DFT results

crystal, space group, method, remark, ΔE_f [eV per atom], measured
LaRuMnSi2, F222, HSE06 hybrid DFT, doubtful: it includes the strain energy of another functional's geometry, -0.75, -
AgAlBa₂, "R3m, #160", MACE-MPA-0 (machine-learned potential), -, -0.20, -
Cl₆KYZn, "P312, #149", BEEF-vdW, -, -1.99, -
Sc2Sb2S3Te3, P2/m, BEEF-vdW, -, -0.86, -
m-O₂Zr, -, r2SCAN meta-GGA, -, -3.80, "formation enthalpy = -1100.6 kJ/mol (baddeleyite, 298 K)"
AgCaLaSSe₂, "Cmcm, #63", GAM, -, -1.20, -
Ag₂As₂BaCa, "P3̄m1, #164", AM05, doubtful: it includes the strain energy of another functional's geometry, -0.77, -
AgNi₄Pt₃, "P2/m, #10", r2SCAN meta-GGA, doubtful: it includes the strain energy of another functional's geometry, -0.02, -
Al₂As₅Ga₂In₃Sb₂, "Cm, #8", r2SCAN meta-GGA, -, -0.36, -
GeO₈Sb₂Sr, "C2/m, #12", LAK, -, -1.88, -
TaNb2W4Ti, R-3m, GAM, -, 0.01, -
RbGeCl3, Cmcm, PET-MAD-S 1.6 (machine-learned potential), -, -1.44, -